rev-vdW-DF2 gives GaB3N2P2 (Cm) a cell volume per atom of 10.3 Å3/atom.

PBEsol gives a 2D form of NiFePBr (uniaxial strain εyy = +1.6%, y in-plane and ⊥ shortest lattice vector) a DOS near EF (about ±0.2 eV) of 0.633 states/eV per atom, an E_strain of 1.680 meV per atom and an in-plane uniaxial stress (+ tensile, − compressive) of 1.026 N/m.

PBEsol predicts that Ni₂AgCu₃ (Pm) ((001)-plane biaxial strain: +1.2%) has a maximum distance from Cu to its first-shell neighbors of 2.678 angstrom and a strain perpendicular to the (001) plane of -0.916 %.

r²SCAN+rVV10 predicts that TaSiC₂ (R3m) has a DOS near EF (about ±0.2 eV) of 0.364 states/eV per atom and an avg. Fermi velocity vF of 3.759 10⁵ m/s.

PET-MAD-S 1.6 (machine-learned potential) predicts that GaAlSeO₆ (P4̄2₁m) has a second-order elastic constant C44 of 138.8 GPa.

PBE predicts that B8 FeO (P6₃/mmc) (+1.5% uniaxial deformation along [112̄0]) has a cell parameter a of 2.848 angstrom, a c-axis length of 5.454 angstrom, a calculated density of 6.165 g cm⁻³, an avg. NN distance rNN of 2.140 angstrom, a shortest Fe–neighbor distance in the first coordination shell of 2.140 angstrom and a maximum distance from Fe to its first-shell neighbors of 2.144 angstrom. Measurements on unstrained FeO (wüstite, Fm-3m) find a density of 5.7 g/cm³.

PBE gives HgZnBiBr (P3m1) a calculated Eg of 0.00 eV.

PBE predicts that ZrCrN₂ (P3̄m1) (remark: not the ground state) has a magnetic moment per atom of 0.59 μB per atom.

optB88-vdW predicts that Hf₂Nb₂CN₃ (R3̄m) (remark: doubtful: it includes the strain energy of another functional's geometry) has a formation energy of -1.41 eV per atom.

LDA gives Ti₃VSi₄ (Pmmm) a cell volume per atom of 13.5 Å3/atom.

PW91 gives ordered NiGe₀.₅Si₀.₅ (Pmn2₁) (uniaxial ε_[010] = +2%, ε⊥ = 0) a DOS near EF (about ±0.2 eV) of 0.299 states/eV per atom.

PET-OMat-S (machine-learned potential) predicts that RuCoNiSi₆ (Imm2) has a VRH shear modulus G of 43.38 GPa, an E_Hill of 119.6 GPa, a VRH Poisson's ratio of 0.378, a speed of sound (longitudinal, polycrystalline) of 6.543 km s⁻¹, a polycrystalline transverse sound velocity of 2.897 km s⁻¹ and a ΘD (elastic) of 405.6 K.

r²SCAN predicts that HfWN (Cm) has an average Hf-site bond length (3 nearest neighbors) of 2.186 angstrom.

SevenNet-l3i5 (machine-learned potential) gives CoCu₂Ni (Cm) a formation energy of 0.05 eV per atom.

LDA gives PbAl₂HfO₆ (R32) a hole conductivity effective mass (directional harmonic mean) of 1.317 m₀.

MACE-MPA-0 (machine-learned potential) gives zinc-blende AlP (F-43m) a VRH shear modulus G of 44.38 GPa, an E_Hill of 115.3 GPa, a second-order elastic constant C11 of 131.0 GPa, a second-order elastic constant C12 of 78.37 GPa, a second-order elastic constant C44 of 62.97 GPa and a VRH Poisson's ratio of 0.300.